Calculated properties

formula  symmetry  case  method  remark  net spin moment of the cell [μB]  largest spin moment on one atom [μB]
ZnK2Si2O6  C2221, #20  oxygen-site phosphorus (PO) (site 4 of 4), 1 in 24  r2SCAN+rVV10  -  1  0.410
B3 BeSe  -  selenium-site bismuth (BiSe), 1 in 27  BEEF-vdW  -  0.997  0.275
ilmenite-type MgGeO3  -  oxygen-site phosphorus (PO), 1 in 24  TASK  -  1  0.414
W2Ba3O9  R-3c, #167  barium-site lutetium (LuBa), 1 in 6  optB88-vdW  -  0.997  0.322
Mn2SCl2  C2/m, #12  neutral sulfur on the manganese site (SMn), 30-atom cell  r2SCAN  -  5  4.437
ordered In0.75Ga0.25Se0.5S0.5  P3m1, #156  indium-site zinc (ZnIn) (site 4 of 6), 1 in 18  r2SCAN+D3(BJ)-ATM  doubtful: the moment doesn't fit the electron count, so bands are partly filled on this k-mesh  0.556  0.051
Ge3N4  I41/amd, #141  germanium-site bismuth (BiGe) (4-fold site), 1 in 12  vdW-DF2  doubtful  0.165  0.026
Y2Sc3InN6  Pmm2  neutral Y vacancy (site 1 of 2), 24-atom cell  vdW-DF  -  1.062  0.224